AgPd8Fe2, (100) slab, approximately 13 Å thick, indexed in the ordered unit cell, with Ru on the outermost Fe sites by GGA-PBEsol → E_vac − EF 4.73 eV